{"formula": "AgSeF6", "sg": "Fm-3m", "xc": "DFT (r2SCAN)", "absorption cross section per unit volume of a small sphere in water from 400 to 700 nm [μm²/μm³]": 17, "absorption cross section per unit volume of a small sphere in water from 700 to 1350 nm [μm²/μm³]": 22}